Simulation summary

anatase titanium(IV) oxide, Ni incorporated on the Ti sublattice, total magnetic moment 1 μB for q = +1 and 0 μB for q = 0 by DD-r²SCAN + one-dimensional multiphonon theory with HSE06 coupling (remark: the same atoms are lower as another defect; a lower electronic state was found; other routes probably dominate; such values missed their lab check badly, and real capture can be far faster) -> direct multiphonon capture cross-section at 300 K (electron capture at charge +1) 6.9e-23 cm²